| compound | symmetry | theory | shear modulus μ [GPa] | tensile modulus [GPa] |
|---|---|---|---|---|
| Ru$_{2}$Sc$_{7}$Te$_{2}$ | Imm2 | r2SCAN | 38 | 99 |
| NdAlGe | I41md | r2SCAN | 57 | 139 |